| Formula | Space group | System | Functional | Result |
|---|---|---|---|---|
| AuPd<sub>2</sub>CoSn<sub>2</sub> | P3m1, trigonal | - | AM05 | E<sub>form</sub> -0.26 eV atom⁻¹ |
| ordered Mg<sub>0.2</sub>Cd<sub>0.6</sub>Zn<sub>0.2</sub>S<sub>0.6</sub>Se<sub>0.4</sub> | P1, triclinic | P1 configuration, 47% heteroatomic pairs | HSE06 hybrid DFT | average volume per atom 25.0 A^3/atom |
| CdAuSn | F-43m, cubic | - | AM05 | DOS within ~0.2 eV of E<sub>F</sub> 0.308 states/eV per atom; average electron speed at the Fermi level 11.09 10⁵ m/s |
| Ba<sub>2</sub>RuFeO<sub>6</sub> | P4/mmm, tetragonal | P4/mmm configuration, 67% heteroatomic pairs | SOGGA | DOS within ~0.4 eV of E<sub>F</sub> 0.586 states/eV per atom; spin polarisation of the electronic states near the Fermi level 15.56 %; maximum local spin moment 3.494 μB |
| ordered In<sub>0.6</sub>Ga<sub>0.4</sub>P<sub>0.4</sub>As<sub>0.6</sub> | R3m, rhombohedral | - | PET-OMat-S (machine-learned potential) | C44 27.08 GPa; VRH Poisson's ratio 0.271; estimated Vickers hardness (empirical correlation) 4.511 GPa; v<sub>L</sub> (polycrystal) 4.399 km/s; v<sub>t</sub> (polycrystal) 2.467 km/s; θ<sub>D</sub> from the mean sound velocity 275.7 K |
| Ta<sub>4</sub>Ni | I4/m, tetragonal | using the Ta<sub>4</sub>Pd cell parameters | r2SCAN meta-GGA | DOS within ~0.2 eV of E<sub>F</sub> 1.087 states/eV per atom |
| LaP2 | Fm-3m | - | DFT-LDA | DOS within ~0.2 eV of E<sub>F</sub> 0.957 states/eV per atom; average electron speed at the Fermi level 5.653 10⁵ m/s |
| Y3NiIn5 | P-62m | - | DFT (PBEsol) | length of lattice vector a 7.367 Å; c-axis lattice parameter 4.352 Å; calculated density 7.302 g/cm3; average distance from each atom to its closest neighbor 2.843 Å |
| SbAlBP<sub>3</sub> | Imm2, orthorhombic | - | r2SCAN meta-GGA | DOS within ~0.2 eV of E<sub>F</sub> 0.182 states/eV per atom |
| Sr3MgO4 | Pm-3m | - | evGW@r2SCAN | calculated VBM–CBM gap 4.66 eV |
| Co<sub>2</sub>BiAsS<sub>2</sub> | P2<sub>1</sub>, monoclinic | - | HSE06 hybrid DFT | calculated direct gap E<sub>g</sub>,dir 1.439 eV; orientationally averaged effective hole mass (harmonic average) 0.331 mₑ |
| ordered Co<sub>2</sub>Si<sub>0.5</sub>Ge<sub>0.5</sub> | Pmc2<sub>1</sub>, orthorhombic | - | DFT (PBEsol) | net spin moment 0.18 μB/atom |